First-principles data

rock-salt PbTe, (001) face, 9.7 Å film by LDA (remark: doubtful: it includes the strain energy of another functional's geometry) => surface energy γ 0.3 J m-2
W₂MoSi₆ in C222, No. 21, (001) face, 13.3 Å film by PBE => surface energy γ 2.0 J m-2